Computed values

1. trigonal CsI$_6$LaMg in No. 149: r2SCAN+rVV10 V/N 49.4 Å³/atom
2. Sc4Cr2Al3C3 in C2/c: r2SCAN meta-GGA mean Bader atomic volume of scandium 10.5 Å^3, mean Bader atomic volume of chromium 11.8 Å^3, mean Bader atomic volume of aluminum 23.4 Å^3, mean Bader atomic volume of carbon 13.7 Å^3
3. monoclinic B$_3$H$_3$O$_7$Zn in No. 14: r2SCAN meta-GGA effective electron mass at 13° to the c direction 0.60 m_e, m$_e$* perpendicular to that axis 0.56 m_e
4. monoclinic O$_9$P$_3$Ru in No. 15: r2SCAN meta-GGA modulus of rigidity 43.0 GPa, modulus of elasticity in tension 108 GPa, ν 0.25, ρ$_{calc}$ 3.46 g/cm3, B 70.3 GPa, universal anisotropy 0.88
5. rhombohedral Ge$_3$La$_4$S$_{12}$ in No. 161: r2SCAN meta-GGA average electron effective mass 3.00 m_e
6. trigonal AgTe$_2$Y in No. 156: r2SCAN+rVV10 average electron effective mass 0.68 m_e
7. Sc2Mg3Pt4 in C2/m: r2SCAN meta-GGA imaginary dielectric function ε$_2$ (interband only) at 3 eV 8.6, imaginary dielectric function ε$_2$ (interband only) at 5 eV 8.2
8. K2CaThF8 in I-4m2: r2SCAN meta-GGA mean Bader atomic volume of potassium 17.6 Å^3, mean Bader atomic volume of calcium 12.2 Å^3, mean Bader atomic volume of thorium 17.4 Å^3, mean Bader atomic volume of fluorine 15.4 Å^3